First-principles data

With RPBE, we obtain for interstitial C at the asymmetric 53° grain boundary (12 -10 -2 3)/(-4 -6 10 13) in hcp Ru (number 104 of 123 candidate sites, most stable first, ranked by a machine-learned force field, solute areal density 0.77 nm⁻²) (remark: not checked against measurements) a segregation energy from its most stable site in bulk Ru (negative if bound) of 0.22 eV.